First-principles data

1. InGaZnO4 in a low-density amorphous state at 4.75 g/cm³, O atom (bonded to 2 In and 1 Ga at 1.82 to 2.18 Å), defect-free, quenched sample 7: r²SCAN (remark: such values missed their lab check; a learned potential made the glass) quadrupole coupling C_Q of ¹⁷O 4.39 MHz, field-gradient asymmetry η 0.36